CsCl-type AlPd, Pt(Al) center, sublattice concentration 1/16; rev-vdW-DF2 (remark: doubtful: it includes the strain energy of another functional's geometry); substitution energy 0.41 eV
tetragonal SnCdCu2Te4 (I-42m), Mg(Cu) center, sublattice concentration 1/8; r2SCAN-L (remark: doubtful: it includes the strain energy of another functional's geometry); substitution energy -1.09 eV
orthorhombic Cu2AgPS4 (Pmn21), Ti(P) center, sublattice concentration 1/4; DFT-LDA (remark: doubtful: it includes the strain energy of another functional's geometry); substitution energy -2.21 eV
triclinic Zn5CdS2Se4 (P1), In(Zn) center (site 5 of 5), sublattice concentration 1/10; r²SCAN; substitution energy 1.47 eV
Sr2B2S5 (P1), P substituting for S (site 5 of 5), 1 in 20; MACE-MPA-0 (machine-learned potential); substitution energy 2.42 eV
monoclinic Ge2Sb4S3Te5 (Cm), Br(S) center (site 1 of 3), sublattice concentration 1/9; HSE (remark: doubtful: it includes the strain energy of another functional's geometry); substitution energy 0.31 eV
CdHgSSe (Cm), Br substituting for S (site 1 of 4), 1 in 8; MACE-MPA-0+D3(BJ) (machine-learned potential); substitution energy -0.34 eV
orthorhombic LaTiO3 (Pnma), Ag substituting for Ti, 1 in 8; r²SCAN; substitution energy 4.36 eV
rhombohedral PbRb4Br6 (R-3c), In(Pb) center, sublattice concentration 1/4; DFT-LDA (remark: doubtful: it includes the strain energy of another functional's geometry); substitution energy 0.64 eV
L12 Pd3Sn (Pm-3m), Au substituting for Pd, 1 in 24; DFT-LDA (remark: doubtful: it includes the strain energy of another functional's geometry); substitution energy 0.21 eV
rhombohedral In3MgCa4 (R-3m), Si(In) center (14-fold site), sublattice concentration 1/12; rMS-RPBEl (remark: doubtful: it includes the strain energy of another functional's geometry); substitution energy 0.64 eV
tetragonal Al3In2P5 (I-4m2), S(P) center (next to 4 In), sublattice concentration 1/25; r²SCAN; substitution energy 0.37 eV
orthorhombic red lead (Pbam), Ga(Pb) center (site 2 of 2), sublattice concentration 1/12; optB88-vdW (remark: doubtful: it includes the strain energy of another functional's geometry); substitution energy 0.03 eV
monoclinic CaSrBa2Se4 (P2/m), As(Se) center (next to 3 Ba, 2 Ca and 1 Sr), sublattice concentration 1/24; HSE; substitution energy 3.02 eV
orthorhombic Rh5Sr2Ge4 (Fmmm), Al(Ge) center, sublattice concentration 1/12; HSE; substitution energy -0.35 eV
chalcopyrite ZnGeAs2 (I-42d), Cr substituting for Ge, 1 in 8; r2SCAN+rVV10; substitution energy 0.85 eV